Simulation summary

crystal & space group & functional & result \\
\hline
ZrNiSi & Pnma, No. 62 & r²SCAN & interband ε2 (3 eV) 14; interband ε2 (5 eV) 9.2 \\
Sr2ZrVO6 & P2_1/c, No. 14 & r²SCAN+U shifted to the HSE06 gap & refractive index at long wavelengths 2.16; electronic permittivity 4.67; refractive index at 589 nm 2.30; birefringence at long wavelengths 0.018; birefringence at 589 nm 0.055; onset of direct absorption at 1 per μm 2.66 eV \\